Calculated properties

| crystal | space group | case | method | remark | r_min(Ba–P), charge state q = +2 [Å] | off-center displacement of Ba (charge state +2) [Å] |
|---|---|---|---|---|---|---|
| ordered In0.25Al0.75P | P-43m | substitutional Ba impurity at the In site (BaIn), an ordered alloy | HSE06 hybrid DFT | this charge state isn't settled | 2.95 | 0.87 |